Calculated properties

Q: What does r²SCAN+rVV10 give for triclinic C16H22Cl6F2N2Sn [P-1]?
A: The N 2p electron count per atom (filled states) is 3.5, the occupied N 2p band center relative to the valence band maximum is -7.34 eV, the H 1s electron count per atom (filled states) is 0.6, the occupied H 1s band center relative to the valence band maximum is -5.49 eV, the Sn 5s electron count per atom (filled states) is 1.1 and the occupied Sn 5s band center relative to the valence band maximum is -8.20 eV.

Q: What does r²SCAN+rVV10 give for RbNCl [P21/c]?
A: The Rb 4p electron count per atom (filled states) is 6.0, the occupied Rb 4p band center relative to the valence band maximum is -8.37 eV, the N 2p electron count per atom (filled states) is 3.0, the occupied N 2p band center relative to the valence band maximum is -5.69 eV, the Cl 3p electron count per atom (filled states) is 5.8 and the occupied Cl 3p band center relative to the valence band maximum is -0.29 eV.

Q: What does r²SCAN+U give for monoclinic Np2O4F [C2/m]?
A: The Np 6d electron count per atom (filled states) is 1.4, the band center ε_6d − EF of occupied Np states is -4.59 eV, the Np 5f electron count per atom (filled states) is 3.6, the band center ε_5f − EF of occupied Np states is -1.74 eV, the O 2p electron count per atom (filled states) is 4.6 and the band center ε_2p − EF of occupied O states is -3.42 eV.

Task: estimate the r²SCAN result for orthorhombic Zr6NiC4 [Cmcm].
Answer: Zr 4d electron count per atom (filled states) 2.9, band center ε_4d − EF of occupied Zr states -2.52 eV, Ni 3d electron count per atom (filled states) 8.8, band center ε_3d − EF of occupied Ni states -2.25 eV, C 2p electron count per atom (filled states) 3.3 and band center ε_2p − EF of occupied C states -2.76 eV

Task: estimate the r²SCAN result for BaCa5 [Cmmm].
Answer: Ba 5p electron count per atom (filled states) 6.0 and band center ε_5p − EF of occupied Ba states -14.35 eV

Task: estimate the r²SCAN+rVV10 result for Tl4PuS4 [C2/m].
Answer: Tl 6s electron count per atom (filled states) 1.8, occupied Tl 6s band center relative to the valence band maximum -4.38 eV, Tl 6p electron count per atom (filled states) 1.0, Pu 6d electron count per atom (filled states) 2.3, Pu 5f electron count per atom (filled states) 5.0 and occupied Pu 5f band center relative to the valence band maximum -1.47 eV

Q: What does r²SCAN give for triclinic K3InO3 [P-1]?
A: The O 2p electron count per atom (filled states) is 5.1 and the occupied O 2p band center relative to the valence band maximum is -0.73 eV.

Task: estimate the r²SCAN+rVV10 result for Au5Ge2Te7 [C2].
Answer: Au 5d electron count per atom (filled states) 9.7, band center ε_5d − EF of occupied Au states -4.24 eV, Ge 4s electron count per atom (filled states) 1.5, band center ε_4s − EF of occupied Ge states -9.38 eV, Ge 4p electron count per atom (filled states) 2.4 and Te 5s electron count per atom (filled states) 1.8

Q: What does r²SCAN give for monoclinic LaVO2(IO3)4·H2O [P2_1]?
A: The La 5d electron count per atom (filled states) is 1.1, the occupied La 5d band center relative to the valence band maximum is -3.06 eV, the La 4f electron count per atom (filled states) is 0.2, the occupied La 4f band center relative to the valence band maximum is -1.85 eV, the V 3d electron count per atom (filled states) is 2.9 and the occupied V 3d band center relative to the valence band maximum is -2.77 eV.

Q: What does r²SCAN give for Mg7Ir2Au2 [P-1]?
A: The Ir 5d electron count per atom (filled states) is 8.6, the band center ε_5d − EF of occupied Ir states is -2.58 eV, the Au 5d electron count per atom (filled states) is 9.8 and the band center ε_5d − EF of occupied Au states is -5.12 eV.

Task: estimate the r²SCAN result for cubic La5Fe3In2 [I2_13].
Answer: La 5d electron count per atom (filled states) 2.3, band center ε_5d − EF of occupied La states -1.49 eV, La 4f electron count per atom (filled states) 0.2, band center ε_4f − EF of occupied La states -1.02 eV, Fe 3d electron count per atom (filled states) 6.7 and band center ε_3d − EF of occupied Fe states -2.18 eV

Q: What does r²SCAN+rVV10 give for triclinic C11H16Cl2N2OPdS [P-1]?
A: The Cl 3p electron count per atom (filled states) is 5.5 and the occupied Cl 3p band center relative to the valence band maximum is -1.62 eV.

Q: What does r²SCAN give for monoclinic Ba6RhAu3 [P2_1/c]?
A: The Ba 5p electron count per atom (filled states) is 6.0, the band center ε_5p − EF of occupied Ba states is -14.21 eV, the Rh 4d electron count per atom (filled states) is 9.1, the band center ε_4d − EF of occupied Rh states is -1.87 eV, the Au 5d electron count per atom (filled states) is 9.9 and the band center ε_5d − EF of occupied Au states is -4.56 eV.

Task: estimate the r²SCAN result for BaAu2Ga2Sn [P-3m1].
Answer: Ba 5p electron count per atom (filled states) 5.9, band center ε_5p − EF of occupied Ba states -13.82 eV, Au 5d electron count per atom (filled states) 9.6, band center ε_5d − EF of occupied Au states -4.97 eV, Ga 4s electron count per atom (filled states) 1.5 and band center ε_4s − EF of occupied Ga states -5.96 eV

Task: estimate the r²SCAN result for GaCr3Se5 [C2/m].
Answer: Ga 4s electron count per atom (filled states) 1.9, occupied Ga 4s band center relative to the valence band maximum -4.47 eV, Ga 4p electron count per atom (filled states) 1.0, Cr 3d electron count per atom (filled states) 4.7, occupied Cr 3d band center relative to the valence band maximum -2.57 eV and Se 4p electron count per atom (filled states) 4.6

Task: estimate the r²SCAN result for cubic Ce6Ni6P17 [I-43m].
Answer: Ce 5d electron count per atom (filled states) 2.1, band center ε_5d − EF of occupied Ce states -3.29 eV, Ce 4f electron count per atom (filled states) 1.2, band center ε_4f − EF of occupied Ce states -0.31 eV, Ni 3d electron count per atom (filled states) 8.8 and band center ε_3d − EF of occupied Ni states -2.47 eV

Q: What does r²SCAN+rVV10 give for triclinic C20H26N4NiO8 [P-1]?
A: The N 2p electron count per atom (filled states) is 3.1, the occupied N 2p band center relative to the valence band maximum is -6.21 eV, the H 1s electron count per atom (filled states) is 0.6, the occupied H 1s band center relative to the valence band maximum is -6.88 eV, the Ni 3d electron count per atom (filled states) is 8.5 and the occupied Ni 3d band center relative to the valence band maximum is -1.51 eV.

Task: estimate the r²SCAN result for tetragonal Sr5Tl3 [I4/mcm].
Answer: Tl 6s electron count per atom (filled states) 1.7, band center ε_6s − EF of occupied Tl states -6.33 eV, Tl 6p electron count per atom (filled states) 3.2 and band center ε_6p − EF of occupied Tl states -0.96 eV

Task: estimate the r²SCAN result for monoclinic Ca2Au3Zn2 [C2/m].
Answer: Au 5d electron count per atom (filled states) 9.8, band center ε_5d − EF of occupied Au states -4.80 eV, Zn 3d electron count per atom (filled states) 10 and band center ε_3d − EF of occupied Zn states -7.59 eV

Task: estimate the r²SCAN result for monoclinic Ca2RhSbO6 [P2_1/c].
Answer: O 2p electron count per atom (filled states) 5.1 and occupied O 2p band center relative to the valence band maximum -3.66 eV

Q: What does r²SCAN give for La2NiRh4Sb3 [P-4m2]?
A: The La 5d electron count per atom (filled states) is 2.2, the band center ε_5d − EF of occupied La states is -2.48 eV, the La 4f electron count per atom (filled states) is 0.2, the band center ε_4f − EF of occupied La states is -1.85 eV, the Ni 3d electron count per atom (filled states) is 8.8 and the band center ε_3d − EF of occupied Ni states is -1.69 eV.

Q: What does r²SCAN give for La12Co6Ni [Im-3]?
A: The Ni 3d electron count per atom (filled states) is 8.9 and the band center ε_3d − EF of occupied Ni states is -1.00 eV.

Task: estimate the r²SCAN+U+rVV10 result for LiTl2MnBr5 [Cmc21].
Answer: Tl 6s electron count per atom (filled states) 1.9, occupied Tl 6s band center relative to the valence band maximum -3.69 eV, Tl 6p electron count per atom (filled states) 0.8, Mn 3d electron count per atom (filled states) 5.2, occupied Mn 3d band center relative to the valence band maximum -3.74 eV and Br 4p electron count per atom (filled states) 5.5

Task: estimate the r²SCAN result for rhombohedral K3LiPb3O8 [R-3m].
Answer: K 3p electron count per atom (filled states) 6.0, occupied K 3p band center relative to the valence band maximum -12.16 eV, Pb 6s electron count per atom (filled states) 1.0, occupied Pb 6s band center relative to the valence band maximum -6.54 eV, Pb 6p electron count per atom (filled states) 0.9 and occupied Pb 6p band center relative to the valence band maximum -2.84 eV